Calculated properties

1. FeCuAl3 (P3m1): r²SCAN hyperbolic bandwidth 0.00 eV, CIE 1976 a,b chroma 2, CIELAB L* 71, a* 0.00, colour coordinate b* -2, smallest principal plasma frequency ħω_p 3.87 eV
2. PdGe (palladium monogermanide) (P2_13): r²SCAN hyperbolic bandwidth 0.00 eV, CIE 1976 a,b chroma 2, CIELAB L* 84, a* -1, colour coordinate b* 1, smallest principal plasma frequency ħω_p 2.75 eV
3. Ba4Sb4I3 (I4/mmm): r²SCAN hyperbolic bandwidth 1.52 eV, CIE 1976 a,b chroma 13, CIELAB L* 65, a* 5, colour coordinate b* 12, smallest principal plasma frequency ħω_p 0.02 eV
4. Sr2ZnSiC6 (P-6m2): r²SCAN hyperbolic bandwidth 0.00 eV, CIE 1976 a,b chroma 6, CIELAB L* 64, a* -2, colour coordinate b* -6, smallest principal plasma frequency ħω_p 1.90 eV